Calculated properties

one Bi atom on freestanding single-layer h-BN with an isolated N monovacancy, landing site for approach from below / r²SCAN+rVV10 / Bader charge of Bi: 0.08 e / Hirshfeld moment of Bi: 0.00 μB / net spin moment: 0 μB / shortest Bi-B distance: 2.31 Å
single Bi atom on freestanding monolayer 1H-TaS₂ with an O_S substitutional defect in the upper face, at the site where it settles coming from above / rev-vdW-DF2 / Bader charge of Bi: 1.13 e / Hirshfeld moment of Bi: 0.00 μB / net spin moment: 0 μB / shortest Bi-O distance: 2.25 Å / shortest Bi-S distance: 2.65 Å / shortest Bi-Ta distance: 3.00 Å
single Bi adatom on a free-standing pristine 1T-TiS₂ monolayer, adsorbed state, relaxed / r²SCAN+rVV10 / Bader charge of Bi: 1.25 e / shortest Bi-S distance: 2.54 Å / shortest Bi-Ti distance: 3.20 Å
one Bi atom on a free-standing octahedral (1T) ZrS₂ monolayer missing one S atom from its upper face, at the site where it settles coming from above / r²SCAN+rVV10 / Bader charge of Bi: -0.40 e / Hirshfeld moment of Bi: 0.52 μB / net spin moment: 1 μB / shortest Bi-Zr distance: 3.06 Å
C (Fd-3m, no. 227), Bi substituting for C at the (111) coherent twin boundary, q = +1 / r2SCAN / Bader charge of Bi (on the site nearest the fault plane): 1.66 e / distance from Bi to its nearest atom (on the site nearest the fault plane): 1.926 Å / Bader charge of Bi (far from the fault): 1.68 e / distance from Bi to its nearest atom (far from the fault): 1.923 Å
Cu (Fm-3m, no. 225), Bi_Cu at the (111) extrinsic stacking fault / r2SCAN / Bader charge of Bi (on the site nearest the fault plane): 0.14 e / distance from Bi to its nearest atom (on the site nearest the fault plane): 2.643 Å / Bader charge of Bi (far from the fault): 0.14 e / distance from Bi to its nearest atom (far from the fault): 2.644 Å / relaxation volume (far from the fault): 16.4 Å³
AlN (P6₃mc, no. 186), Bi substituting for N at a prismatic stacking fault (PSF) on (11-20), R = 1/2[1-101], q = 0 / r2SCAN / Bader charge of Bi (on the site nearest the fault plane): -2.09 e / distance from Bi to its nearest atom (on the site nearest the fault plane): 2.404 Å / Bader charge of Bi (far from the fault): -2.13 e / distance from Bi to its nearest atom (far from the fault): 2.398 Å / relaxation volume (far from the fault): 25.9 Å³
one Bi atom on free-standing monolayer 1H-WS2 with one W vacancy, where it lands / r²SCAN+rVV10 / Bader charge of Bi: 1.17 e / Hirshfeld moment of Bi: 0.09 μB / net spin moment: 3 μB / shortest Bi-S distance: 2.50 Å
an extra Bi atom in hydrogenated amorphous silicon carbonitride (SiCN:H) with 39% H, charge 0, mean over cells' lowest sites / r2SCAN (remark: the glass is a bond-switching model) / Bader charge of Bi: 0.35 e / net spin moment: 1 μB
Si (Fd-3m, no. 227), Bi substituting for Si at the (111) coherent twin boundary, q = +1 / r²SCAN (VASP) / Bader charge of Bi (on the site nearest the fault plane): -0.3 e / shortest Bi-Si distance (on the site nearest the fault plane): 2.622 Å / displacement of Bi off its site (on the site nearest the fault plane): 0.01 Å / Bader charge of Bi (far from the fault): -0.3 e / shortest Bi-Si distance (far from the fault): 2.620 Å / displacement of Bi off its site (far from the fault): 0.00 Å
gaseous triphenylbismuth (BiPh3), Bi atom (bonded to 3 C), isolated gas-phase molecule / r²SCAN on r²SCAN+rVV10 geometries / Bader charge of Bi (ground state): 0.97 e / Bader charge of Bi (with the core hole, counting its charge): 1.16 e
GaSb (F-43m, no. 216), Bi_Sb at the (110) APB, q = 0 / r²SCAN (VASP) / Bader charge of Bi (on the site nearest the fault plane): -0.1 e / shortest Bi-Ga distance (on the site nearest the fault plane): 2.734 Å / displacement of Bi off its site (on the site nearest the fault plane): 0.04 Å / Bader charge of Bi (far from the fault): -0.3 e / shortest Bi-Ga distance (far from the fault): 2.713 Å / displacement of Bi off its site (far from the fault): 0.00 Å
single Bi atom on freestanding pristine monolayer GaSe, adsorbed state, relaxed / r²SCAN+rVV10 / Bader charge of Bi: 0.06 e / Hirshfeld moment of Bi: 2.68 μB / net spin moment: 3 μB / shortest Bi-Se distance: 3.77 Å
one bismuth atom on an unsupported 1H-MoS₂ monolayer with two neighbouring sulfur vacancies on the upper side, at the site where it settles coming from above / r²SCAN+rVV10 / Bader charge of Bi: 0.29 e / Hirshfeld moment of Bi: 0.18 μB / net spin moment: 1 μB / shortest Bi-Mo distance: 2.81 Å
excess Bi atom dissolved in methylated organosilicate (SiCOH), one –CH3 per Si, q = 0, cell-to-cell mean / r2SCAN (remark: the glass is a bond-switching model) / Bader charge of Bi (at the start of migration): 0.27 e / net spin moment (at the start of migration): 1.7 μB / distance from Bi to its nearest atom (at the start of migration): 2.54 Å / strain energy of the glass (at the start of migration): 2.82 eV
one Bi atom on free-standing pristine monolayer 1T-SnS2, where it lands / r²SCAN+rVV10 / Bader charge of Bi: 1.01 e / shortest Bi-S distance: 2.65 Å / shortest Bi-Sn distance: 2.86 Å
Ag (Fm-3m), Bi on Ag's site at the intrinsic stacking fault on (111) / r²SCAN (VASP) / Bader charge of Bi (on the site nearest the fault plane): 0.2 e / shortest Bi-Ag distance (on the site nearest the fault plane): 2.981 Å / displacement of Bi off its site (on the site nearest the fault plane): 0.00 Å / Bader charge of Bi (far from the fault): 0.2 e / shortest Bi-Ag distance (far from the fault): 2.980 Å / displacement of Bi off its site (far from the fault): 0.00 Å
interstitial Bi in amorphous Ta₃₆Si₁₄N₅₀, largest interstitial voids as initial sites, relaxed, arithmetic mean over sites / r2SCAN (remark: a learned potential made the glass) / Bader charge of Bi (at the easiest hop's saddle): 0.38 e / Bader volume of Bi (at the easiest hop's saddle): 24.8 Å³ / magnetic moment of Bi (at the easiest hop's saddle): 0.0 μB / distance from Bi to its nearest atom (at the easiest hop's saddle): 2.38 Å
GaN (P6₃mc, no. 186), Bi substituting for N at a prismatic stacking fault (PSF) on (11-20), R = 1/2[1-101], q = 0 / r2SCAN / Bader charge of Bi (on the site nearest the fault plane): -0.66 e / distance from Bi to its nearest atom (on the site nearest the fault plane): 2.437 Å / Bader charge of Bi (far from the fault): -0.75 e / distance from Bi to its nearest atom (far from the fault): 2.417 Å / relaxation volume (far from the fault): 26.6 Å³
bixbyite In₂O₃ (Ia-3, no. 206), Bi_{In}, charge 0, on the In site with 6 O at 2.13 to 2.23 Å, atom: Bi with 6 O at 2.25 to 2.36 Å, part of the defect / r2SCAN / Bader charge of Bi (ground state): 1.96 e
β-Si3N4 (P63/m), Bi on Si's site, charge +1, atom: Bi with 4 N at 2.02 to 2.04 Å, part of the defect / r2SCAN / Bader charge of Bi (ground state): 2.11 e
Bi-for-Pd substitution in amorphous Pd₇₈Cu₆Si₁₆, averaged over the different sites / r2SCAN (remark: a learned potential made the glass) / Bader charge of Bi: 0.65 e / Bader volume of Bi: 19.0 Å³ / magnetic moment of Bi: 0.0 μB / distance from Bi to its nearest atom: 2.69 Å
Bi adatom on free-standing graphene with a H-passivated six-atom pore (one ring missing), one H on each of the 6 rim atoms, adsorbed state, relaxed / r²SCAN+rVV10 / Bader charge of Bi: 0.08 e / Hirshfeld moment of Bi: 2.73 μB / net spin moment: 3 μB / shortest Bi-H distance: 3.38 Å / shortest Bi-C distance: 4.01 Å
gaseous trimethylbismuth (BiMe3), Bi atom (bonded to 3 C), isolated gas-phase molecule / r²SCAN on r²SCAN+rVV10 geometries / Bader charge of Bi (ground state): 0.92 e / Bader charge of Bi (with the core hole, counting its charge): 1.16 e